Simulation summary

In the lab, MnTe2 (cubic, Pa-3) shows an ordered moment of 5 μB (for Mn, 4.2 K). Within HSE03, manganese ditelluride (P$\bar{3}$m1) is found to have a maximum atom-resolved spin moment of 4.096 Bohr magnetons.

La$_{2}$IrAg (R$\bar{3}$m) was studied in BEEF-vdW, where its Fermi velocity averaged over the Fermi surface equals 3.805 10⁵ m/s.

Within DFT-PBEsol, Ga$_{6}$AlN$_{7}$ (I$\bar{4}$m2) is found to have an elastic stiffness c13 of 149.0 GPa, an elastic stiffness c33 of 270.8 GPa, an elastic stiffness c44 of 154.5 GPa, a Poisson's ratio (Hill) of 0.263 and a Vickers hardness (empirical model) of 16.20 GPa.

Within DFT (LDA), the (100) surface of Cd3Zn3S4Se2 (C2) (12.1 Å film) is found to have an electron affinity χ of 4.43 eV.

The (100) surface of SrMnRhGe2 (I-4m2) (6.2 Å film) was studied in hybrid DFT (HSE06), where its WF equals 3.66 eV.

Within DFT (r2SCAN), a cobalt-for-palladium substitution in BaPdZn$_{2}$ (Cmcm) (substitution level 1/8) is found to have a length of lattice vector a of 4.217 angstrom, a unit-cell edge length b of 11.61 angstrom, a unit-cell parameter c of 7.571 angstrom, an average distance from the impurity site to the 6 nearest atoms of 2.480 angstrom and a ΔV$_{atom}$/V$_{atom}$ of -1.077 %.

Within DFT (LDA), the (001) surface plane of titanium orthosilicate (P$\bar{4}$2$_{1}$m) (film thickness 11.4 Å) is found to have an electron affinity χ of 3.98 eV.

The (10-10) surface of Sr2CaAg6 (P6/mmm) (21.2 Å film) was studied in AM05, where its WF equals 2.80 eV.

A neutral gallium-on-tin antisite in LaCu$_{2}$GaSn (P4/nmm) (relative to the pure elements, supercell of 30 atoms) was studied in DFT-PBEsol, where its energy of formation equals 0.15 eV.

Within r²SCAN+SOC, RbHg (P-1) is found to have a N(E) within ~0.4 eV of E$_{F}$ of 0.561 states/eV per atom.

A neutral manganese-on-arsenic antisite in RbMnAs (P4/nmm) (relative to the pure elements, supercell of 24 atoms) was studied in hybrid DFT (HSE06) (remark: doubtful: it includes the strain energy of another functional's geometry), where its energy of formation equals 6.03 eV.

A thallium-for-indium substitution (site 2 of 2) in Mg$_{12}$RhIn$_{3}$ (P4/mmm) (substitution level 1/6) was studied in DFT (r2SCAN), where its N(E) within ~0.4 eV of E$_{F}$ equals 0.407 states/eV per atom.

Zr substituting for Ta in Zn3Ta2O8 (C2/c) (1 in 4) was studied in r²SCAN+rVV10, where its total spin magnetic moment of the cell equals 1 Bohr magnetons and its maximum atom-resolved spin moment equals 0.164 Bohr magnetons.

Within PET-OMat-S (machine-learned potential), a neutral Al vacancy (14-fold site) in Ru2PtAl3 (Cmmm) (24-atom cell, from the pure elements) is found to have an energy of formation of 4.17 eV.

Within DFT (r2SCAN), a two-dimensional structure of NiBi$_{2}$F$_{8}$ is found to have an electron affinity χ of 5.04 eV.

Within r²SCAN+D3(BJ), a sheet of Ti2SnPtSe8 (C2/m) (2 layers) is found to have an energy of cleavage of 0.38 J m-2.